DFT results

crystal  space group  case  functional  result
EuGe2-type strontium digermanide  -  -  DFT (r2SCAN)  r2SCAN electron-phonon resistivity at 300 K in the lowest-resistivity direction, including any SOC correction 44.11 μΩ cm
SrNi3Ga2  Cmmm  spin-orbit: if heavy  DFT (r2SCAN)  r2SCAN electron-phonon resistivity at 300 K in the lowest-resistivity direction, including any SOC correction 17.72 μΩ cm; r2SCAN electrical resistivity anisotropy ratio (max/min, including any SOC correction) 1.47; ρ_ph(77 K) from Ziman's formula (r2SCAN, with any SOC correction) 3.88 μΩ cm; d ln ρ_e-ph/dT at T = 300 K (r2SCAN, SOC-corrected where applicable) 0.355 % per K; τ_Drude (300 K, r2SCAN, SOC-corrected where applicable) 9.3 fs; r2SCAN plasma energy including any spin-orbit correction 4.85 eV
Sc3Ru3BP2  P-62m  -  DFT (r2SCAN)  r2SCAN electron-phonon resistivity at 300 K in the lowest-resistivity direction, including any SOC correction 14.08 μΩ cm
Sc2Mg2Ag  I4/mmm  -  DFT (r2SCAN)  r2SCAN electron-phonon resistivity at 300 K in the lowest-resistivity direction, including any SOC correction 27.31 μΩ cm
TiZnAl2  P4/mmm  -  DFT (r2SCAN)  r2SCAN electron-phonon resistivity at 300 K in the lowest-resistivity direction, including any SOC correction 5.96 μΩ cm
LiGa  Fd-3m  -  DFT (r2SCAN)  r2SCAN electron-phonon resistivity at 300 K in the lowest-resistivity direction, including any SOC correction 37.64 μΩ cm
Y4GaGe3  Pmm2  -  DFT (r2SCAN)  r2SCAN electron-phonon resistivity at 300 K in the lowest-resistivity direction, including any SOC correction 15.92 μΩ cm
Ti8ON4  P-4m2  -  DFT (r2SCAN)  r2SCAN electron-phonon resistivity at 300 K in the lowest-resistivity direction, including any SOC correction 77.50 μΩ cm